4Hb-TaS₂ (under uniaxial strain of +1.5% in the [1-100] direction) was studied in r2SCAN+D3(BJ), where its density of states within about 0.4 eV of the Fermi level equals 0.512 states/eV per atom, its energy relative to the unstrained cell equals 2.447 meV/atom and its uniaxial stress, positive in tension equals 2.677 GPa.
C8H8ClNO6 [P-1] (at 6 GPa) was studied in HSE06+D3, where its mean electron mass equals 1.95 m_e.
Within HSE06, RbMgCrBr6 [P312] is found to have a theoretical band gap of 3.27 eV.
LiO₂Br [P4₂/ncm] was studied in DD-RSH-CAM, where its theoretical band gap equals 4.99 eV.
SnPb₂I₆ [R-3m] was studied in r²SCAN, where its theoretical band gap equals 2.30 eV.
SnW₂Te₄Se₂ [P3m1] was studied in r2SCAN+rVV10, where its density of states within about 0.2 eV of the Fermi level equals 0.126 states/eV per atom.
GaInCdGeN₄ [I-4] (under uniaxial strain of -3% in the [100] direction) was studied in MS0, where its theoretical band gap equals 0.83 eV.
Within MACE-MPA-0 (machine-learned potential), W₂Hf₂C₃ [C2/m] is found to have a bulk modulus of 224 GPa.
Within rev-vdW-DF2, PbTiC₂ [P3m1] is found to have an energy of formation of 0.63 eV/atom.
Within PBEsol, Sn₆Au₃Pd [P3m1] (remark: doubtful: the average over energy may be far from the value at the Fermi level itself, and can even change the other way) is found to have a density of states within about 0.2 eV of the Fermi level of 0.414 states/eV per atom.
SnGe5Se5Te [P3m1] was studied in PBEsol, where its energy of formation equals -0.25 eV/atom.
Within AM05, rutile SnO2 [P42/mnm] (-3% biaxial strain in the (100) plane) is found to have a hole mass (harmonic mean over directions) of 2.407 m_e, an energy relative to the unstrained cell of 18.77 meV/atom and a mean in-plane stress, positive in tension of -8.006 GPa.